SrNi4As2 [R-3m] by r²SCAN -> net moment 0.00 μB per atom
Ti2Co11 [R-3m] by r²SCAN -> net moment 1.25 μB per atom
Co2Te3O8 [C2/c] by r2SCAN+U -> net moment 0.00 μB per atom
Ge2Te [Cmcm] by r2SCAN+D4 -> net moment 0.00 μB per atom
Ni4TiGeO8 [F-43m] by r2SCAN+U+rVV10 -> net moment 0.00 μB per atom
Mn3FeGe2 [Cm] by r²SCAN -> net moment 0.00 μB per atom
Pr4UN5 [I4/m] by r2SCAN+rVV10 (remark: 4f moments left out) -> net moment 0.00 μB per atom
ZnZr4N3 [P63/mmc] by r²SCAN -> net moment 0.00 μB per atom
Na2PtH2F8 [C2/m] by r²SCAN -> net moment 0.00 μB per atom
Ba7Eu(O2)8 [Cm] by PBE0 (remark: the magnetic order is undecided) -> net moment 0.29 μB per atom
Zn35MnO36 [P3m1] by r²SCAN (remark: the magnetic order is undecided) -> net moment 0.07 μB per atom
Zr6AlTe2 [P-62m] by r²SCAN -> net moment 0.00 μB per atom
La2Ni3IrSn4 [P4mm] by r²SCAN -> net moment 0.00 μB per atom
Ba7SrCu16O16 [I-42m] by r2SCANh -> net moment 0.00 μB per atom
Sr4Sn11MoO16 [P1] by r²SCAN -> net moment 0.00 μB per atom
ramsdellite TiO2 [Pnma] by HSE -> net moment 0.00 μB per atom
TiSn2O6 [P-421m] by r²SCAN -> net moment 0.00 μB per atom
ScGa8V7O24 [P-3m1] by r2SCAN+U (remark: the magnetic order is undecided) -> net moment 0.35 μB per atom
Cu8Ga [I4/mmm] by r²SCAN -> net moment 0.00 μB per atom
Y3BiO6 [R-3] by r2SCANh -> net moment 0.00 μB per atom
BaIn2Te4 [Cccm] by HSE06+D3 -> net moment 0.00 μB per atom
MgInCrS4 [Imma] by r²SCAN -> net moment 0.00 μB per atom
TbZn3P3 [P63/mmc] by r²SCAN (remark: 4f moments left out) -> net moment 0.00 μB per atom
CuHg2InSe4 [Pmn21] by r²SCAN -> net moment 0.00 μB per atom
Hf4Ni3Rh [Pmm2] by r²SCAN -> net moment 0.00 μB per atom
beta-InSe [P63/mmc] by r²SCAN -> net moment 0.00 μB per atom
CaMg3Si4O12 [C2] by r2SCAN+rVV10 -> net moment 0.00 μB per atom
BiMgScSe4 [P2/m] by r2SCAN+rVV10 -> net moment 0.00 μB per atom
CaPd3As2 [C2/m] by r²SCAN -> net moment 0.00 μB per atom
Fe9Ga7O24 [P1] by r2SCAN+U -> net moment 0.00 μB per atom
GdHfB4 [P6/mmm] by r²SCAN -> net moment 0.00 μB per atom
YbBi2 [Cmcm] by r2SCAN+rVV10 -> net moment 0.00 μB per atom